Computed values

hybrid DFT (HSE06) predicts that CaCdCo4O8 [#216] (P = 20 GPa) has a calculated E_gap of 3.85 eV.
LAK predicts that corundum-type In2O3 has a calculated E_gap of 1.88 eV. When In2O3 (R-3c) is measured, the optical gap is 3.7 eV (corundum (α)).